Calculated properties

Ba2Au2Sn (Immm), (100) surface, 9.5 Å film; vdW-DF3-opt2; work function Φ 3.01 eV
Ca₂Co₂BC (Imma, no. 74); LDA; density of states N(E) averaged over approximately E_F ± 0.4 eV 0.504 states/eV per atom
C49 ZrSi₂, iron at the silicon position (Fe(Si)) (next to 2 Si and 6 Zr), on 1 of 36 sublattice sites; LDA (remark: doubtful: it includes the strain energy of another functional's geometry); substitutional energy 1.45 eV
WPt₅ (R32, no. 155); r²SCAN (remark: without LO-TO splitting); highest-frequency Γ mode without LO–TO splitting 186 1/cm
Nb₆Mo₅Co (C2/m, no. 12); r²SCAN; a-axis lattice constant 7.813 Å; lattice parameter b 13.58 Å; unit-cell edge length c 4.512 Å
Y₂CoS (P2₁/m, no. 11); r²SCAN; density of states N(E) averaged over approximately E_F ± 0.4 eV 0.548 states/eV per atom; DOS spin polarization near E_F -5.25 %; highest spin moment of any atom 1.370 μB
TaPt₂Se₅Te (Cm, no. 8); rev-vdW-DF2; calculated band gap E_g 0.00 eV
TiMoCoAl (F4̄3m, no. 216); optB86b-vdW; density of states N(E) averaged over approximately E_F ± 0.4 eV 1.203 states/eV per atom; DOS spin polarization near E_F -1.78 %; highest spin moment of any atom 1.273 μB
LaNbPO (P4/nmm, no. 129), (100) slab, 6.0 Å thick film; r²SCAN; calculated band gap E_g 0.00 eV
Cd₂Zn₃Se₂Te₃ (Cm, no. 8), (010) slab, 8.6 Å thick film; r²SCAN; VBM depth below vacuum 5.68 eV
MgCd₂Zn₃Te₆ (Pmm2, no. 25), neutral zinc monovacancy (V(Zn)) (site 2 of 3), 24-atom supercell; AK13; calculated occupied-unoccupied gap 0.000 eV
Ca₂Pd₃Al₄Ge (P4̄m2, no. 115), strontium at the calcium position (Sr(Ca)), on 1 of 8 sublattice sites; GAM (remark: doubtful: it includes the strain energy of another functional's geometry); substitutional energy 0.12 eV
Sc₂NiIn₂Sn₄ (Cmmm, no. 65), (110) slab, 12.4 Å thick film; HSE06; calculated band gap E_g 0.00 eV
YTiCu₅Pd (Pmm2, no. 25); WC; density of states N(E) averaged over approximately E_F ± 0.4 eV 0.599 states/eV per atom
hexagonal CuS; PBEsol; density of states N(E) averaged over approximately E_F ± 0.4 eV 0.330 states/eV per atom
CeNbO4 (I41/a), (001) surface, 11.2 Å film; PBEsol; average nearest-neighbor distance ⟨d_NN⟩ 1.950 Å; slab thickness between the outermost nuclei 10.20 Å; minimum atomic pair distance r_min 1.826 Å